Relaxed structures from a DFT study of O3 adsorbed on hydroxylated MgO(111), with 13.1 bridging OH per nm²

They can include metastable forms and reference structures, such as a clean host or a free molecule. Learned potentials proposed many of the starting structures, and made any amorphous part.

A slab (H24Mg36O51), relaxed in r2SCAN+rVV10 with the first 36 atoms held:
111
Lattice="10.2758 0 0 -5.1379 8.8991 0 0 0 26" pbc="T T F"
H 0.854 1.482 5
H 5.992 1.482 5
H 3.423 2.966 5
H 8.561 2.966 5
H 0.854 4.449 5
H 5.992 4.449 5
H -1.714 5.932 5
H 3.423 5.932 5
H 0.854 7.415 5
H 5.992 7.415 5
H -1.714 8.898 5
H 3.424 8.898 5
O 0.855 1.48 5.954
O 5.993 1.48 5.954
O 3.424 2.963 5.954
O 8.562 2.963 5.954
O 0.855 4.446 5.954
O 5.993 4.446 5.954
O -1.714 5.929 5.954
O 3.424 5.929 5.954
O 0.855 7.412 5.954
O 5.993 7.412 5.954
O -1.714 8.896 5.954
O 3.424 8.896 5.954
Mg 2.567 1.48 7.016
Mg 7.705 1.48 7.016
Mg -0.002 2.963 7.016
Mg 5.136 2.963 7.016
Mg 2.567 4.446 7.016
Mg 7.705 4.446 7.016
Mg -0.002 5.93 7.016
Mg 5.136 5.93 7.016
Mg -2.57 7.413 7.016
Mg 2.567 7.413 7.016
Mg -0.002 8.896 7.016
Mg 5.136 8.896 7.016
O 4.279 1.48 8.231
O 9.418 1.48 8.235
O 1.71 2.963 8.234
O 6.85 2.964 8.232
O -0.858 4.446 8.235
O 4.279 4.448 8.232
O 1.71 5.93 8.234
O 6.849 5.93 8.235
O -0.859 7.412 8.233
O 4.28 7.413 8.235
O -3.427 8.896 8.235
O 1.712 8.896 8.232
Mg 5.993 1.48 9.45
Mg 0.854 1.48 9.457
Mg 3.423 2.963 9.451
Mg 8.561 2.963 9.456
Mg 0.854 4.447 9.456
Mg 5.994 4.447 9.452
Mg -1.715 5.929 9.456
Mg 3.423 5.931 9.454
Mg 0.855 7.412 9.453
Mg 5.993 7.413 9.457
Mg -1.714 8.896 9.452
Mg 3.424 8.896 9.456
O 5.137 2.963 10.643
O -0.001 8.894 10.645
O 2.568 1.48 10.658
O 7.705 1.48 10.653
O -0.002 2.963 10.66
O 2.566 4.448 10.653
O 7.704 4.448 10.659
O -0.001 5.93 10.659
O 5.138 5.929 10.658
O -2.571 7.413 10.659
O 2.567 7.412 10.659
O 5.136 8.896 10.661
Mg 6.845 0.002 11.893
Mg 4.285 1.481 11.889
Mg 9.417 1.48 11.9
Mg 1.714 2.965 11.899
Mg 6.844 2.959 11.894
Mg -0.859 4.446 11.901
Mg 4.281 4.444 11.882
Mg 1.711 5.933 11.902
Mg 6.847 5.924 11.907
Mg -0.857 7.415 11.889
Mg 4.28 7.413 11.901
Mg -3.422 8.896 11.904
O 0.855 1.482 12.94
O 5.995 1.482 12.932
O 3.426 2.966 12.931
O 8.56 2.965 12.939
O 0.856 4.448 12.941
O 5.987 4.442 12.941
O -1.712 5.933 12.94
O 3.425 5.925 12.938
O 0.852 7.417 12.941
O 5.993 7.413 12.942
O -1.708 8.895 12.939
O 3.422 8.896 12.939
H 8.515 0.012 13.893
H 5.894 1.444 13.885
H 0.895 1.484 13.894
H 8.506 2.947 13.892
H 3.519 3.02 13.882
H 5.933 4.317 13.887
H 0.87 4.444 13.895
H -1.715 5.945 13.894
H 3.438 5.896 13.892
H -4.273 7.402 13.896
H 0.822 7.483 13.893
H -1.601 8.895 13.889
O 4.83 0.647 15.596
O 4.56 2.821 15.696
O 4.109 1.647 15.981

A slab (H24Mg36O51), relaxed in r2SCAN+rVV10 with the first 36 atoms held:
111
Lattice="10.2758 0 0 -5.1379 8.8991 0 0 0 26" pbc="T T F"
H 0.854 1.482 5
H 5.992 1.482 5
H 3.423 2.966 5
H 8.561 2.966 5
H 0.854 4.449 5
H 5.992 4.449 5
H -1.714 5.932 5
H 3.423 5.932 5
H 0.854 7.415 5
H 5.992 7.415 5
H -1.714 8.898 5
H 3.424 8.898 5
O 0.855 1.48 5.954
O 5.993 1.48 5.954
O 3.424 2.963 5.954
O 8.562 2.963 5.954
O 0.855 4.446 5.954
O 5.993 4.446 5.954
O -1.714 5.929 5.954
O 3.424 5.929 5.954
O 0.855 7.412 5.954
O 5.993 7.412 5.954
O -1.714 8.896 5.954
O 3.424 8.896 5.954
Mg 2.567 1.48 7.016
Mg 7.705 1.48 7.016
Mg -0.002 2.963 7.016
Mg 5.136 2.963 7.016
Mg 2.567 4.446 7.016
Mg 7.705 4.446 7.016
Mg -0.002 5.93 7.016
Mg 5.136 5.93 7.016
Mg -2.57 7.413 7.016
Mg 2.567 7.413 7.016
Mg -0.002 8.896 7.016
Mg 5.136 8.896 7.016
O 4.281 1.479 8.229
O 9.42 1.479 8.236
O 1.711 2.963 8.233
O 6.853 2.963 8.231
O -0.856 4.446 8.236
O 4.281 4.448 8.231
O 1.712 5.93 8.234
O 6.851 5.93 8.235
O -0.857 7.411 8.233
O 4.282 7.413 8.236
O -3.426 8.895 8.235
O 1.714 8.895 8.232
Mg 5.998 1.478 9.448
Mg 3.426 2.962 9.448
Mg 0.858 1.479 9.458
Mg -1.71 2.962 9.458
Mg 0.858 4.445 9.458
Mg 5.999 4.446 9.452
Mg -1.711 5.928 9.459
Mg 3.427 5.929 9.454
Mg -4.279 7.412 9.46
Mg 0.859 7.411 9.455
Mg -1.711 8.893 9.452
Mg 3.428 8.894 9.458
O 5.146 2.961 10.634
O 0.007 8.89 10.642
O 2.575 1.478 10.651
O 7.712 1.477 10.655
O 0.005 2.961 10.662
O -2.564 4.445 10.661
O 2.574 4.444 10.651
O 0.007 5.926 10.661
O 5.146 5.927 10.657
O -2.562 7.412 10.661
O 2.575 7.409 10.66
O -5.132 8.893 10.663
Mg 6.855 0 11.903
Mg -0.846 1.476 11.907
Mg 4.296 1.477 11.877
Mg 1.733 2.959 11.909
Mg 6.853 2.954 11.902
Mg -0.846 4.441 11.91
Mg 4.292 4.437 11.882
Mg 1.723 5.928 11.907
Mg 6.857 5.918 11.915
Mg -0.846 7.413 11.901
Mg 4.291 7.407 11.909
Mg -3.407 8.893 11.912
O 0.868 1.477 12.942
O 6.003 1.478 12.931
O -1.703 2.959 12.94
O 3.445 2.956 12.925
O 0.87 4.442 12.942
O 5.996 4.436 12.944
O -1.7 5.926 12.942
O 3.438 5.918 12.938
O -4.27 7.409 12.943
O 0.866 7.411 12.943
O -1.694 8.895 12.939
O 3.435 8.891 12.941
H 8.522 0.013 13.893
H 3.565 0.087 13.884
H 0.919 1.486 13.895
H 5.814 1.459 13.873
H 8.509 2.942 13.892
H 3.62 2.991 13.869
H 5.912 4.303 13.887
H 0.906 4.43 13.896
H -1.708 5.949 13.896
H 3.453 5.864 13.892
H -4.256 7.401 13.897
H 0.838 7.472 13.895
O 4.762 0.919 15.562
O 4.405 3.09 15.699
O 4.184 1.906 16.182
